GAM predicts that a Bi_Ru center in monoclinic RuCaSr2O6 in P2_1/c (substitution level 1/4) (remark: doubtful: it includes the strain energy of another functional's geometry) has a substitution energy E_sub of -0.01 eV.
LDA predicts that Y2Pt3AuAl4 in P-4m2 has a density of electronic states g(E) within roughly 0.4 eV on either side of the Fermi level of 0.585 states/eV per atom.
LDA predicts that Fe3Al in Fm-3m has a density of electronic states g(E) within roughly 0.4 eV on either side of the Fermi level of 1.149 states/eV per atom, a DOS spin polarization near E_F of -0.22 % and a largest atomic spin magnetic moment of 2.237 μ_B. As measured, it has an ordered moment of 1.46 μB (for Fe, Fe II site, average).
r²SCAN gives a Ga_Ge center (site 2 of 3) in tetragonal AlCu3Ca2Ge4 in P-4m2 (25% Ga substitution) a lattice parameter along the a axis of 4.028 Å, a c of 10.82 Å, a mean dopant-site bond length (CN = 4) of 2.492 Å and a volume change per atom of -0.633 %.
WC predicts that Cr12AlGaGe2 in Fm-3 has a density of electronic states g(E) within roughly 0.4 eV on either side of the Fermi level of 0.703 states/eV per atom.
r²SCAN+D4 predicts that the (100) surface of Cd2Zn3SSe4 in C2 (9.1 Å film) has an ionization potential of 5.68 eV.
r²SCAN gives the rhombohedral Ni3Pt3Fe (11-20) surface in R3m (thickness t = 6.6 Å) an average nearest-neighbor distance ⟨d_NN⟩ of 2.452 Å, a slab thickness d between the centres of the outermost atoms of 5.343 Å and a smallest interatomic separation of 2.336 Å.
HSE gives orthorhombic AlGa5Mg6 in Immm a density of electronic states g(E) within roughly 0.4 eV on either side of the Fermi level of 0.301 states/eV per atom.
PET-OMat-S (machine-learned potential) predicts that NbRuNiAl in I-4m2 has a bulk modulus K of 196 GPa.
GGA-PBEsol gives the stannite copper cadmium germanium sulfide (100) surface (thickness t = 10.9 Å) an electron affinity (EA) of 5.04 eV.
HSE06+D3(BJ) predicts that a Sb_Te center (site 3 of 3) in triclinic ordered PtSe1.4Te0.6 in P1 (substitution level 1/6) (remark: doubtful: it includes the strain energy of another functional's geometry) has a substitution energy E_sub of -0.17 eV.
r²SCAN predicts that a neutral Mn_Si center in tetragonal MnCeSi in P4/nmm (24-atom supercell, elemental reference states) (remark: doubtful: it includes the strain energy of another functional's geometry) has a defect formation enthalpy ΔH_f of 2.78 eV.
GGA-PBEsol gives a (110) film of HfAl (about 12 Å thick, with Ta for the outermost Hf) a calculated electronic band gap of 0.00 eV.
LAK gives a neutral La_Y center in trigonal Ga6Y2La in P-31m (27-atom supercell) a density of electronic states g(E) within roughly 0.4 eV on either side of the Fermi level of 0.405 states/eV per atom.
MACE-MPA-0 (machine-learned potential) gives the (100) surface of CaY2O2 in I4/mmm (7.8 Å film) a surface formation energy of 0.58 J m⁻².
optB88-vdW predicts that monoclinic ZrHfS2Se2 in Pm has a calculated electronic band gap of 0.70 eV.